First-principles data

Compound; Symmetry; System; Functional; Result
Mo4GaSe4S4; #8; -2.25% axial strain in the [001] direction; PBEsol; "largest spin moment on one atom 0.130 μB; energy relative to the unstrained cell 3.802 meV/atom; uniaxial stress, positive in tension -3.037 GPa"
MgZn2Se3; P3m1; -; PBEsol; elastic Debye temperature 256.8 K
K3TaO8; #121; +0.75% (001) biaxial strain; LDA; hole mass (harmonic mean over directions) 3.607 m_e
ordered Al0.25Ga0.75P; #215; +3% (001) biaxial strain; PBE; computed band gap 1.23 eV